Simulation summary

NaCl
functional: GGA-PBE
static dielectric constant κ: 6.3
measured: static permittivity = 5.9 (halite, 100 Hz to 10 MHz)

Mg4ZnO5 (I4/mmm, No. 139)
functional: GGA-PBEsol
static dielectric constant κ: 12.1

SnGeO4 (I-4m2, No. 119)
functional: GGA-PBE
remark: doubtful
static dielectric constant κ: 16.1

TaNbO5 (Cm)
functional: GGA-PBE
static dielectric constant κ: 23.4

Li3PSe2S2 (Fmm2, No. 42)
functional: DFT-LDA
static dielectric constant κ: 7.5

akimotoite (MgSiO3)
functional: GGA-PBEsol
static dielectric constant κ: 9.4
measured: MgSiO3 (enstatite, Pbca): static permittivity = 8.23

LiMg4B3N6 (Im-3m, No. 229)
functional: GGA-PBEsol
remark: doubtful
static dielectric constant κ: 23.8

half-Heusler ZrCoSb
functional: GGA-PBE
remark: doubtful
static dielectric constant κ: 28.0

cubic perovskite SrSnO3
functional: GGA-PBE
remark: doubtful
static dielectric constant κ: 90.5
measured: SrSnO3 (Pnma): static permittivity = 12 (ceramic)

Al4As3P (P-43m, No. 215)
functional: GGA-PBEsol
remark: doubtful
static dielectric constant κ: 11.3

Al4PSb3 (Cm, No. 8)
functional: GGA-PBE
remark: doubtful
static dielectric constant κ: 13.1

Ga3AlP4 (Amm2, No. 38)
functional: GGA-PBEsol
static dielectric constant κ: 12.2

MgCdSeS (Cm, No. 8)
functional: r²SCAN
static dielectric constant κ: 7.8

AlGaPAs (Cm, No. 8)
functional: GGA-PBEsol
remark: doubtful
static dielectric constant κ: 12.5

Al6P3SbAs2 (C2, No. 5)
functional: GGA-PBE
remark: doubtful
static dielectric constant κ: 11.5

Cd2MgZnSe4 (Pm, No. 6)
functional: GGA-PBEsol
remark: doubtful
static dielectric constant κ: 9.7